Simulation summary

TaVO₅ [P2₁/m, no. 11]
functional: HSE
calculated minimum vertical band gap: 3.209 eV

anatase titania(110) slab, thickness t = 12.0 Å
functional: HSE
VBM depth below vacuum: 7.79 eV
experiment: TiO2 (anatase, I41/amd): ionisation energy = 7.3 eV (valence band maximum relative to vacuum)

Ti₃Nb₂CN₄ [Cm, no. 8]
functional: rVV10
DOS within ~0.4 eV of E_F: 0.407 states/eV per atom

Au₃Ag₂, (001)-oriented slab, ~7 Å thick ({110} of the parent cubic lattice)
functional: AM05
calculated energy band gap: 0.00 eV

Bi2O2Se [I4/mmm], (101) surface, 3.7 Å film
functional: HSE06@PBE
calculated energy band gap: 2.43 eV

AgCuBr₂(112̄0) slab [P3m1, no. 156], thickness t = 4.2 Å
functional: DFT-LDA
EA: 3.71 eV

BAlSb₂ [R3m, no. 160], Va(Sb)⁰ defect (next to 1 Al and 3 B), 28-site supercell, all Δμ = 0 relative to the elemental phases
functional: r²SCAN
formation energy E_f: 3.77 eV

IrCoSi₂(001) slab [P2₁, no. 4], thickness t = 9.2 Å
functional: GGA-PBE
nearest-neighbor distance averaged over all atoms: 2.357 Å
film thickness (nucleus to nucleus): 7.556 Å
shortest nearest-neighbor distance: 2.300 Å

CdHgSTe(112̄0) slab [R3m, no. 160], thickness t = 4.4 Å
functional: GGA-PBEsol
VBM depth below vacuum: 5.45 eV

Ba₂PbHfO₆ [Fm3̄m, no. 225], Sb(Pb) defect, sublattice concentration 1/4
functional: r²SCAN
unit cell dimension a: 8.445 Å
average distance from the impurity site to the 6 nearest atoms: 2.029 Å
relative change in volume per atom: -0.047 %

PdNb₂S₆, nanosheet
functional: PET-OMAD-S (machine-learned potential)
E_form: -0.89 eV atom⁻¹

Pb₃S₂Se(112̄0) slab [P3̄m1, no. 164], thickness t = 6.4 Å
functional: GGA-PBEsol
calculated energy band gap: 0.00 eV

SnGe₂N₄ [P2₁/m, no. 11]
functional: r²SCAN+rVV10
calculated max. energy gap near E_F: 1.593 eV
calculated ε(lowest unoccupied) − ε(highest occupied): 1.593 eV

Nb₄CN₄ [I4/m, no. 87]
functional: DFT-LDA
DOS within ~0.4 eV of E_F: 0.239 states/eV per atom

Ga₃AlAs₄ [P1, no. 1], As(Ga)⁰ defect (site 2 of 3), +1% biaxial strain in the (001) plane (cubic {311}), 32-atom supercell, referenced to the pure elements
functional: PW91
remark: doubtful: it includes the strain energy of another functional's geometry
formation energy E_f: 2.15 eV

Ge₂SeS, nanosheet
functional: HSEsol
VBM depth below vacuum: 4.64 eV

Ti₄Ta₂NbMoC₈ [Pm, no. 6]
functional: r²SCAN
mean atomic volume: 10.6 A^3/atom

NiSi₂ (nickel disilicide), (111)-oriented slab, with a thickness of about 12 Å
functional: GGA-PBEsol
work function φ: 4.59 eV

Sc₂CSe(112̄0) slab [R3̄m, no. 166], thickness t = 7.0 Å
functional: revPBE
EA: 2.90 eV

HfZrH4 [C2/m], (010) surface, 5.3 Å film
functional: GGA-PBE
surface formation energy: 1.82 J/m2

Ge [Cmcm], (001) surface, 19.8 Å film, hydrogen-capped
functional: HSE06@PBE
remark: doubtful: the step to a band edge, which was taken from another method's bands, may not hold here
calculated energy band gap: 0.72 eV

rhombohedral LN(112̄0) slab [R3c, no. 161], thickness t = 10.3 Å
functional: GGA-PBEsol
calculated minimum vertical band gap: 3.106 eV
experiment: bulk LiNbO3 (R3c): smallest direct gap = 4.0 eV (single crystal, 298 K, direct transition)

BiSbS3 [Cm], sheet, 2 layers
functional: DFT-LDA
calculated minimum vertical band gap: 0.504 eV

CsRbI₂, (112̄0)-oriented slab, approx. thickness: 11 Å, orientation: {110} (parent cubic basis), substitution: Tl for outermost Rb
functional: r²SCAN
EA: 1.65 eV

TaSiC₂ [R3m, no. 160]
functional: r²SCAN
DOS within ~0.2 eV of E_F: 0.362 states/eV per atom
average Fermi velocity: 3.785 10⁵ m/s

W₂Ge₃ [I4/mmm, no. 139], Va(W)⁰ defect, periodic cell with 25 atoms
functional: GGA-PBEsol
DOS within ~0.4 eV of E_F: 0.552 states/eV per atom

WMoGe₂Si₂ [P4mm, no. 99], Va(Mo)⁰ defect, 24-site supercell, all Δμ = 0 relative to the elemental phases
functional: GGA-PBEsol
formation energy E_f: 3.31 eV

Co2IrPtNi4Si8 [Pm]
functional: GFN1-xTB (tight binding)
remark: doubtful: it relaxed to a cell whose proportions differ from the given one's by over 8%
K_0: 126 GPa

In2AlPAs2 [Cm]
functional: MACE-MPA-0 (machine-learned potential)
θ_D from the mean sound velocity: 273.9 K

IrCo₂ [Immm, no. 71]
functional: SevenNet-l3i5 (machine-learned potential)
E_form: 0.03 eV atom⁻¹

monoclinic hafnia(010) slab, thickness t = 5.1 Å
functional: DFT-LDA
surface formation energy: 2.99 J/m2

AuIn [Pm, no. 6]
functional: GGA-PBEsol
mean atomic volume: 21.0 A^3/atom